Computed values

compound	space group	case	theory	remark	result
olivine-type Tm2ZnS4	-	(1 0 0) facet, outermost layer Tm, subsurface 2 S, from the bulk band edges	r2SCAN meta-GGA	4f levels left out	VBM depth below vacuum 6.83 eV
inverse perovskite La3InO	-	(1 1 1) facet, outermost layer half a plane of O, subsurface La3In	r2SCAN+rVV10	-	O surface-atom displacement along the outward normal, referenced to the slab center -0.47 angstrom
Ba2MgBi2	#36	barium antisite on the magnesium site, at the allowed chemical potentials that minimize its formation energy	r2SCAN+rVV10 with HSE06 band edges	-	defect formation energy at the valence band maximum (q = 0) 1.09 eV
SrGa2As2	#10	selenium at the arsenic position, 2n site at (0.26, 0.5, 0.53)	HSE06 hybrid DFT	-	(+1/0) level relative to the valence band maximum 0.83 eV; (+1/0) level's depth below the conduction band minimum 0.00 eV